Computed values

Crystal  Symmetry  Case  Functional  Remark  Result
DyWB₄  Pbam  -  HSE  4f levels left out  calculated band gap 0.4 eV
CuGeON  Pmc21  (100) surface  r²SCAN+rVV10  -  surface energy 1.8 J/m²
CsLu₃Cu₂Te₆  P-3m1  -  HSE  -  calculated band gap 0.4 eV
ZrPtGa  Pnma  (210) surface  r²SCAN  -  surface energy 1.6 J/m²
Tm3AsS2  Immm  -  r²SCAN  -  formation energy -2.1 eV per atom
Sc₂IrCd  Pmmm  -  r²SCAN  -  bulk modulus 102 GPa
Bi₁₄Te₁₃Se₈  R-3  -  r²SCAN+rVV10  -  bulk modulus 30 GPa
PbSe3  P21/m  -  r²SCAN+rVV10  -  formation energy -0.2 eV per atom
potassium phosphide (K₃P)  P6₃/mmc  (10-10)-oriented surface  HSE06, as a correction to r²SCAN+rVV10  -  ionisation energy by HSE06 2.14 eV; electron affinity by HSE06 1.15 eV
PtGeTe  P2₁3  (100)-oriented surface  RPBE  -  adsorption energy of CH3 by RPBE 0.55 eV
barium phosphide (Ba₃P₂)  I-42d  (001)-oriented surface  r²SCAN  -  ionization potential 2.7 eV
CuHf₄N₃  R-3m  (01-15)-oriented surface  r²SCAN  perhaps lowered by a distortion  surface energy 1.9 J/m²